Calculated properties

Pt2ZnGe2 in P-3m1, (11-20) surface, 8.6 Å film | DFT-r2SCAN | density of electronic states g(E) within roughly 0.2 eV on either side of the Fermi level: 0.271 states/eV per atom